Computed values

Compound  Symmetry  Method  Calculated bandgap energy [eV]
gallium aluminum nitride (GaAlN2)  P3m1  HSE06@PBE  4.0